Computed values

Task: estimate the HSE06 result for Ca3Hg2As2P2 (Cm, No. 8).
Answer: energy of mixing from Ca3Hg2As4 and Ca3Hg2P4 in the C2/m structure 8.166 meV/atom